{"formula": "Na3FeO4", "sg": "P2/c", "xc": "r2SCAN+U", "density [g/cm³]": 3.57}
{"formula": "Au2Ca4CdLa2", "sg": "Immm", "xc": "r²SCAN", "density [g/cm³]": 5.53, "energy above the lowest-energy combination of other phases [meV per atom]": 58, "E_coh per atom [eV/atom]": 3.15, "N(E_F) [per eV per atom]": 0.99}
{"formula": "Sr2Ag3Bi3S8", "sg": "R-3m", "xc": "r²SCAN", "density [g/cm³]": 6.02, "energy above the lowest-energy combination of other phases [meV per atom]": 39, "E_coh per atom [eV/atom]": 3.49}
{"formula": "AlB6CrGd", "sg": "Imm2", "xc": "GGA-PBE", "density [g/cm³]": 5.82, "energy above the lowest-energy combination of other phases [meV per atom]": 62, "E_coh per atom [eV/atom]": 5.83, "N(E_F) [per eV per atom]": 0.25}
{"formula": "rhombohedral lanthanum aluminium oxide", "xc": "GGA-PBE", "density [g/cm³]": 6.37, "energy above the lowest-energy combination of other phases [meV per atom]": -21, "E_coh per atom [eV/atom]": 6.68, "measured": "density 6.532 g/cm³ (perovskite, from unit-cell volume)"}
{"formula": "CoPZr4", "sg": "P4/mcc", "xc": "r²SCAN", "density [g/cm³]": 6.78, "energy above the lowest-energy combination of other phases [meV per atom]": 117, "E_coh per atom [eV/atom]": 5.76, "N(E_F) [per eV per atom]": 0.88}
{"formula": "Ca2Os2Al2B", "sg": "I4/mmm", "xc": "r²SCAN", "density [g/cm³]": 6.40, "E_coh per atom [eV/atom]": 5.22, "N(E_F) [per eV per atom]": 0.49}
{"formula": "bismuth(III) oxychloride", "sg": "R-3m", "xc": "r2SCAN+rVV10", "density [g/cm³]": 6.80, "E_coh per atom [eV/atom]": 3.57, "measured": "BiOCl (phase not stated): density 7.72 g/cm³ (288 K, described as white, amorphous)"}
{"formula": "CCdFO3Rb", "sg": "P-6c2", "xc": "r²SCAN", "density [g/cm³]": 4.30, "energy above the lowest-energy combination of other phases [meV per atom]": -27, "E_coh per atom [eV/atom]": 4.62}
{"formula": "B4MoTa2Ti3", "sg": "Amm2", "xc": "r²SCAN", "density [g/cm³]": 9.08, "energy above the lowest-energy combination of other phases [meV per atom]": 53, "E_coh per atom [eV/atom]": 6.74, "N(E_F) [per eV per atom]": 0.53}
{"formula": "LiGeBO4", "sg": "I-4", "xc": "r²SCAN", "density [g/cm³]": 3.67, "energy above the lowest-energy combination of other phases [meV per atom]": -16, "E_coh per atom [eV/atom]": 5.55}
{"formula": "IrLa2Si", "sg": "P-3m1", "xc": "GGA-PBE", "density [g/cm³]": 7.89, "energy above the lowest-energy combination of other phases [meV per atom]": 131, "E_coh per atom [eV/atom]": 5.75, "N(E_F) [per eV per atom]": 0.78}
{"formula": "GeKNdS4", "sg": "P21", "xc": "HSEsol", "density [g/cm³]": 3.52, "energy above the lowest-energy combination of other phases [meV per atom]": -32}
{"formula": "Ge2HoPd2", "sg": "I4/mmm", "xc": "GGA-PBE", "density [g/cm³]": 9.41, "energy above the lowest-energy combination of other phases [meV per atom]": 3, "N(E_F) [per eV per atom]": 0.50}
{"formula": "cubic perovskite potassium trifluoromagnesate", "sg": "Pm-3m", "xc": "GGA-PBE", "density [g/cm³]": 3.00, "energy above the lowest-energy combination of other phases [meV per atom]": -22, "E_coh per atom [eV/atom]": 4.44, "measured": "density 3.15 g/cm³ (perovskite, single crystal, 293 K, bulk density)"}
{"formula": "K2FeF4", "sg": "I4/mmm", "xc": "r2SCAN+U", "density [g/cm³]": 3.11, "energy above the lowest-energy combination of other phases [meV per atom]": -5}
{"formula": "KCaCl3", "sg": "Pnma", "xc": "r2SCAN+rVV10", "density [g/cm³]": 2.21, "energy above the lowest-energy combination of other phases [meV per atom]": -6, "E_coh per atom [eV/atom]": 4.04, "measured": "density 2.155 g/cm³ (chlorocalcite, X-ray cell)"}
{"formula": "CsCdP", "sg": "P63/mmc", "xc": "r2SCAN+rVV10", "density [g/cm³]": 4.78, "E_coh per atom [eV/atom]": 2.35}
{"formula": "SbICl2", "sg": "P21/m", "xc": "r2SCAN+rVV10", "density [g/cm³]": 4.09, "energy above the lowest-energy combination of other phases [meV per atom]": 24, "E_coh per atom [eV/atom]": 2.55}
{"formula": "Ag2BaS4Sn", "sg": "I-42m", "xc": "r²SCAN", "density [g/cm³]": 4.95, "E_coh per atom [eV/atom]": 3.76, "measured": "Ag2BaS4Sn (orthorhombic, I222): density 4.99 g/cm³ (single crystal, X-ray density)"}
{"formula": "Cs3Li2Mn3Se6", "sg": "F222", "xc": "r²SCAN", "density [g/cm³]": 4.40, "E_coh per atom [eV/atom]": 3.37, "N(E_F) [per eV per atom]": 0.308}
{"formula": "Cl6MnNaRb2", "sg": "I4/mmm", "xc": "r2SCAN+U+rVV10", "density [g/cm³]": 2.96, "energy above the lowest-energy combination of other phases [meV per atom]": 14}
{"formula": "Lu4B2O9", "sg": "P1", "xc": "GGA-PBE", "density [g/cm³]": 7.76, "energy above the lowest-energy combination of other phases [meV per atom]": 39, "E_coh per atom [eV/atom]": 6.99}
{"formula": "GdO3V", "sg": "Pnma", "xc": "r²SCAN", "density [g/cm³]": 7.40, "energy above the lowest-energy combination of other phases [meV per atom]": -66, "E_coh per atom [eV/atom]": 6.69, "measured": "density 7.41 g/cm³ (perovskite, from unit-cell volume)"}
{"formula": "CuLi2S4V", "sg": "P-42m", "xc": "r2SCAN+rVV10", "density [g/cm³]": 2.57, "energy above the lowest-energy combination of other phases [meV per atom]": 43, "E_coh per atom [eV/atom]": 4.11}
{"formula": "Bi2Cu2O4Se2Y", "sg": "I4/mmm", "xc": "r2SCAN+rVV10", "density [g/cm³]": 7.80, "energy above the lowest-energy combination of other phases [meV per atom]": -64, "E_coh per atom [eV/atom]": 4.72, "N(E_F) [per eV per atom]": 0.20}
{"formula": "Ba14Mn14O31W", "sg": "F23", "xc": "r2SCAN+U", "density [g/cm³]": 5.03, "energy above the lowest-energy combination of other phases [meV per atom]": 118}
{"formula": "Al4ScY", "sg": "F-43m", "xc": "r²SCAN", "density [g/cm³]": 3.50, "energy above the lowest-energy combination of other phases [meV per atom]": 12, "N(E_F) [per eV per atom]": 0.57}
{"formula": "zirconium(II) chloride", "sg": "P63/mmc", "xc": "GGA-PBE", "density [g/cm³]": 3.53, "energy above the lowest-energy combination of other phases [meV per atom]": -62, "E_coh per atom [eV/atom]": 4.73}
{"formula": "strontium nitride hydride", "sg": "R-3m", "xc": "r²SCAN", "density [g/cm³]": 3.99, "energy above the lowest-energy combination of other phases [meV per atom]": -33, "E_coh per atom [eV/atom]": 3.44}
{"formula": "Sc2Ir5BeB2", "sg": "P4/mbm", "xc": "GGA-PBE", "density [g/cm³]": 13.96, "energy above the lowest-energy combination of other phases [meV per atom]": -81, "E_coh per atom [eV/atom]": 6.93, "N(E_F) [per eV per atom]": 0.31}
{"formula": "potassium tellurate(IV)", "sg": "P-3", "xc": "GGA-PBE", "density [g/cm³]": 3.29, "energy above the lowest-energy combination of other phases [meV per atom]": -125, "E_coh per atom [eV/atom]": 3.75}